Computed values

r2SCAN+rVV10 gives Bi₄Th₃O₈S₄ (No. 139) a holes' distance to the next band at their edge of 0.12 eV and a holes' least distance to the next band, among the states near their edge of 0.00 eV.